First-principles data

formula & space group & case & lab value & method & result \\
\hline
inverse perovskite InNSc3 & - & under 4.5 GPa & - & GGA-PBEsol & density of states within about 0.2 eV of the Fermi level 0.438 states/eV per atom \\
AlAsGa2N2 & P3m1, no. 156 & - & - & LDA (VWN) & density of states within about 0.2 eV of the Fermi level 0.158 states/eV per atom \\
AuRu5 & P4/mmm, no. 123 & - & - & LDA & density of states within about 0.2 eV of the Fermi level 1.062 states/eV per atom \\
Mo4Ti3 & I4/mmm, no. 139 & (001)-plane biaxial strain: +1.6% & - & HSEsol & density of states within about 0.2 eV of the Fermi level 0.741 states/eV per atom; energy relative to the unstrained cell 8.390 meV/atom; mean in-plane stress, positive in tension 5.525 GPa \\
Cd3MgO & Pm-3m & - & - & r²SCAN & density of states within about 0.2 eV of the Fermi level 0.337 states/eV per atom; elastic constant C11 69.82 GPa; elastic constant C12 63.91 GPa; elastic constant C44 15.97 GPa \\
AlCu2FeO4 & P-3m1, no. 164 & - & - & MS-PBEl & density of states within about 0.2 eV of the Fermi level 0.460 states/eV per atom; spin polarisation near the Fermi level 12.21 %; largest spin moment on one atom 3.203 μB \\
CoMg2Zn3 & R-3m, no. 166 & sheared by +2.4% between the [11-20] and [1-100] axes & - & HSE & density of states within about 0.2 eV of the Fermi level 0.429 states/eV per atom; energy relative to the unstrained cell 1.133 meV/atom; shear stress 1.081 GPa \\
AlMn & Pm-3m, no. 221 & (001)-plane biaxial strain: +2.4% & unstrained AlMn (τ, P4/mmm): ordered moment = 1.94 μB (for Mn) & LDA (VWN) & density of states within about 0.2 eV of the Fermi level 0.965 states/eV per atom; mean Fermi velocity 2.823 10⁵ m/s; spin polarisation near the Fermi level -78.98 %; largest spin moment on one atom 1.784 μB \\
KTe6U2 & Immm, no. 71 & - & - & MS-B86bl & density of states within about 0.2 eV of the Fermi level 1.057 states/eV per atom; spin polarisation near the Fermi level 89.65 %; largest spin moment on one atom 2.092 μB \\
Cu2HgSiSeTe3 & Cm & +1% biaxial strain in the (100) plane & - & WC & density of states within about 0.2 eV of the Fermi level 0.020 states/eV per atom \\
CoSi2 & C2/m, no. 12 & - & - & revTPSS & density of states within about 0.2 eV of the Fermi level 0.407 states/eV per atom \\
WSnS2Se2 & P-3m1 & - & - & GGA-PBEsol & density of states within about 0.2 eV of the Fermi level 0.257 states/eV per atom \\
Au3Cu & I4/mmm, no. 139 & - & - & MS1 & density of states within about 0.2 eV of the Fermi level 0.258 states/eV per atom; mean Fermi velocity 11.55 10⁵ m/s \\
MgTaCo4Ga2 & P4/mmm & +2.25% uniaxial strain along [110] & - & r²SCAN & density of states within about 0.2 eV of the Fermi level 0.480 states/eV per atom; spin polarisation near the Fermi level 44.83 %; largest spin moment on one atom 0.556 μB; energy relative to the unstrained cell 2.918 meV/atom; uniaxial stress, positive in tension 3.184 GPa \\
CoNiPtSi3 & Pmm2, no. 25 & -1.2% axial strain in the [100] direction & - & HSE & density of states within about 0.2 eV of the Fermi level 0.370 states/eV per atom \\
CoCu5 & C2/m, no. 12 & - & - & OFR2 & density of states within about 0.2 eV of the Fermi level 0.499 states/eV per atom; spin polarisation near the Fermi level -36.38 %; largest spin moment on one atom 1.522 μB \\